First-principles data

| formula | system | functional | remark | thermochemical threshold energy at 0 K [eV] |
|---|---|---|---|---|
| the gas-phase ion-pair formation e⁻ + C2F5CH=CH2 → CH2CHCF2CF2⁺ + F⁻ + e⁻ | parent molecule: 3,3,4,4,4-pentafluoro-1-butene | r2SCAN-D4//ωB97X-D3(BJ) | not checked against measurements | 10.22 |
| gas-phase dissociative electron attachment e⁻ + SnMe(CF3) → Sn(CF3)⁻ + CH3 | - | r2SCAN-D4//ωB97X-D3(BJ) | not checked against measurements | 0.42 |
| the gas-phase dissociative electron attachment e⁻ + Si(NH2)(NMe2) → Si(NH2)⁻ + NMe2 | - | PBE0-D3(BJ)//ωB97X-D3(BJ) | not checked against measurements; a ground state's spin is unsure | 3.48 |
| the gas-phase dissociative ionization e⁻ + MoO2Cl2(SMe2) → MoOCl2(SMe2) + O⁺ + 2 e⁻ | - | PBE0-D3(BJ)//ωB97X-D3(BJ) | not checked against measurements; a ground state's spin is unsure | 19.19 |